- Cu3Au-type PtNi<sub>3</sub>, (110) plane strained biaxially by -1%: MGGAC calculated band gap 0.00 eV
- Ga<sub>2</sub>AlP<sub>2</sub>Sb (space group I-4m2): DFT (r2SCAN) electron band mass 0.14 m₀
- Ba2HFI2 (space group P-4m2, tetragonal): DFT-PBEsol (remark: without LO-TO splitting) highest-frequency Γ mode without LO–TO splitting 761 1/cm
- Rb<sub>4</sub>Au<sub>4</sub>Se<sub>3</sub>S (space group Imm2): DFT-PBEsol hole conductivity effective mass (directional harmonic mean) 0.767 m₀, highest Gamma-point phonon wavenumber of the calculated cell 328.7 1/cm, enthalpy of mixing ΔH<sub>mix</sub> from the Cmcm end members RbAuS and RbAuSe 1.050 meV/atom
- GaAl<sub>5</sub>N<sub>4</sub>P<sub>2</sub> (space group P3m1), external pressure of 4.5 GPa: DFT-PBEsol lowest optical phonon frequency at Γ (imaginary shown as negative) 54.18 1/cm
- Sr<sub>3</sub>CdC<sub>4</sub>N<sub>8</sub> (space group R-3m): DFT (r2SCAN) highest Gamma-point phonon wavenumber of the calculated cell 2102 1/cm, enthalpy of mixing ΔH<sub>mix</sub> from the R-3m end members CdCN<sub>2</sub> and SrCN<sub>2</sub> 18.60 meV/atom
- Ti<sub>3</sub>Cu (space group Fm-3m): DFT (r2SCAN) (remark: doubtful) largest on-site spin moment 1.640 μB
- Ta5TiCN5 (space group P3m1): r2SCAN+SOC calculated band gap 0.00 eV
- LaBi<sub>2</sub>O<sub>4</sub>Br (space group P4/mmm): DFT (r2SCAN) lowest optical phonon frequency at Γ (imaginary shown as negative) 53.08 1/cm, orientation-averaged phonon thermal conductivity at 300 K 5.369 W/m·K, κ<sub>lat</sub> ⊥ c at 300 K 7.510 W/m·K, direction-averaged lattice contribution to the thermal conductivity at 300 K with every element isotopically pure 5.387 W/m·K
- GaAl2P2As (space group P3m1), +2.25% biaxial strain in the (0001) plane: DFT-PBEsol ΔE vs. the undeformed cell 11.16 meV/atom, mean in-plane normal stress in the tension-positive convention 3.725 GPa
- Sc<sub>2</sub>InAlN<sub>4</sub> (space group C2/m): PET-OMAD-S+D3(BJ) (machine-learned potential) VRH shear modulus G 133.3 GPa, Hill-averaged Young's modulus 329.2 GPa, ν (Hill average) 0.235, isotropic aggregate V<sub>P</sub> 8.245 km/s, polycrystalline shear wave velocity 4.854 km/s, Debye temperature derived from elastic moduli 730.1 K
- Ta2Pb (space group I4/mmm), -2.4% biaxial strain in the (110) plane: MS2 average volume per atom 18.8 Å^3/atom
- Sr<sub>2</sub>AgAuAsPO<sub>8</sub> (space group Amm2): r2SCAN0+SOC calculated band gap 3.48 eV
- Sr<sub>3</sub>PbO<sub>4</sub> (space group Amm2): DFT (r2SCAN) (remark: without LO-TO splitting) highest-frequency Γ mode without LO–TO splitting 288 1/cm
- Nb4Cr (space group I4/m): DFT-PBEsol C<sub>33</sub> 272.5 GPa, C<sub>44</sub> 10.26 GPa, ν (Hill average) 0.441, isotropic aggregate V<sub>P</sub> 5.085 km/s, polycrystalline shear wave velocity 1.650 km/s, Debye temperature derived from elastic moduli 220.6 K
- VZr2Se2S4 (space group C2/m): rVV10 average volume per atom 22.4 Å^3/atom
- AlNbO<sub>4</sub> (space group Cmmm), +3% [100] uniaxial strain, lateral dimensions fixed: MACE-MPA-0+D3(BJ) (machine-learned potential) ΔE vs. the undeformed cell 14.38 meV/atom, applied uniaxial stress (σ > 0 for tension) 14.25 GPa
- Zn<sub>2</sub>SnSiAs<sub>4</sub> (space group I-42m), external pressure of 1 GPa: hybrid DFT (HSE06) calculated band gap 0.78 eV
- KGeAs (space group R3m): r2SCAN50 calculated E<sub>g</sub> (direct) 3.013 eV
- CoGe<sub>2</sub> (space group Fm-3m): SG4 (remark: doubtful) DOS near E<sub>F</sub> (about ±0.4 eV) 0.482 states/eV per atom
- Ta<sub>2</sub>FeCoPt<sub>4</sub> (space group Cmmm): DFT (r2SCAN) DOS near E<sub>F</sub> (about ±0.2 eV) 0.479 states/eV per atom, spin polarization around the Fermi energy -46.96 %, largest on-site spin moment 2.707 μB
- Ta<sub>2</sub>MoWS<sub>8</sub> (space group P1): r2SCAN+D3(BJ) formation energy -1.15 eV per atom
- HfTi2Sn (space group Pmmm): rev-vdW-DF2 DOS near E<sub>F</sub> (about ±0.2 eV) 1.133 states/eV per atom, average Fermi velocity 2.602 10⁵ m/s
- VF<sub>2</sub>Cl<sub>2</sub> (space group P2/c): PBEsol+DMFT highest long-lived on-site d-electron moment in the paramagnetic (PM) phase 1.018 μB, instantaneous d-shell moment (maximum over sites) 1.567 μB